Simulation summary

We ran HSE06@PBE on boron nitride (P6$_{3}$/mmc, hexagonal) (started as NiAs type) and found that its computed band gap is 2.63 eV. As measured, BN (hexagonal, P63/mmc) has a band gap of 5.9 eV (direct).
When LaMn$_{4}$P$_{4}$ (I4/m, tetragonal) is calculated with GGA-PBE, the E$_{f}$ is -0.68 eV/atom.
We ran GGA-PBE on Ba$_{2}$SrTi$_{3}$O$_{9}$ (Cmmm, orthorhombic) (at 4 GPa) and found that its volume per atom is 12.5 A^3/atom.
We ran HSE06@PBE on HgZn3S4 (P3m1) and found that its computed smallest direct gap is 1.923 eV.